Computed values

Compound, Theory, Result
"Ge hopping along Si³⁺-Si³⁺-O at a Si(110)/SiO2 interface, model H (entry 10: Si-Si 2.32 Å, Si-O-Si 122°) at +4.0% strain", "r2SCAN (CP2K, on a learned potential's structure, mesh: 2, spin orbit: False)", formation energy E_f relative to the atom in bulk crystalline Si 2.91 eV; reaction energy of the hop 0.310 eV
"Sb migration along Si²⁺–O–Si⁴⁺ at a rough Si(001)/SiO₂ interface (across 27, Si–O–Si bond angle 160°)", PET-MAD (a learned potential), formation energy E_f relative to the atom in bulk crystalline Si 3.35 eV; hopping barrier 0.516 eV
"C hop across Si-O-Si unit no. 31 (142°), along Si(IV)-O-Si(IV), in SiO₂ glass (model A)", PET-MAD (a learned potential), formation energy E_f relative to the atom in bulk crystalline Si 4.52 eV; reaction energy of the hop 0.0166 eV
"Si(001)/SiO₂ interface (model A) with Si hopping via O-Si⁴⁺-O around site 16 (θ(Si-O-Si) = 140°, 162°)", PET-MAD (a learned potential), formation energy E_f relative to the atom in bulk crystalline Si 2.81 eV; reaction energy of the hop 1.34 eV
"O hopping along Si²⁺-O-Si⁴⁺ at a Si(001)/SiO2 interface, model A (across 15: Si-O-Si 142°)", PET-MAD (a learned potential), formation energy E_f relative to the atom in bulk crystalline Si 4.48 eV; reaction energy of the hop 0.000244 eV
"C hopping along Si⁰-Ge(for Si¹⁺)-O at a Si(110)/SiO2 interface, model C (entry 47: Si-Si 2.35 Å, Si-O-Si 141°) at -2.0% strain", PET-MAD (a learned potential), formation energy E_f relative to the atom in bulk crystalline Si 1.27 eV; reaction energy of the hop 1.96 eV
"Ga jump along Si⁰–Si³⁺–O at Si(001)/SiO₂ with interface roughness (entry 1, d_Si–Si = 2.35 Å, θ_Si–O–Si = 115°) for ε = +0.4%", HSE06, formation energy E_f relative to the atom in bulk crystalline Si 2.08 eV; reaction energy of the hop 0.447 eV; hopping barrier 0.515 eV
"P hopping along Si⁰-Si³⁺-NH(for O) at a Si(110)/SiO2 interface, model C (entry 40: Si-Si 2.34 Å, Si-O-Si 140°)", PET-MAD (a learned potential), formation energy E_f relative to the atom in bulk crystalline Si 2.88 eV; reaction energy of the hop 0.872 eV